DFT-PBEsol run on CsCrTe2 [R3m], +1% biaxial strain in the (0001) plane finished: lattice constant a = 4.167 Å, lattice constant c = 25.14 Å, density = 5.799 g/cm³, mean distance to the nearest neighbour = 2.995 Å, shortest distance from Te to its first shell of neighbours = 2.762 Å, longest distance from Te to its first shell of neighbours = 2.770 Å
DFT-PBEsol run on C15b CaMgNi4 finished: lattice constant a = 6.907 Å, density = 6.031 g/cm³, mean distance to the nearest neighbour = 2.573 Å
DFT-r2SCAN run on LaScCu2Ni2 [P-3m1] finished: lattice constant a = 4.152 Å, lattice constant c = 6.991 Å, density = 6.816 g/cm³, mean distance to the nearest neighbour = 2.591 Å
r²SCAN+D3(BJ) run on HfSnS3Se [Cm] finished: lattice constant a = 13.63 Å, lattice constant b = 3.667 Å, lattice constant c = 6.410 Å, density = 5.518 g/cm³, mean distance to the nearest neighbour = 2.557 Å, β of the conventional cell = 117.4 °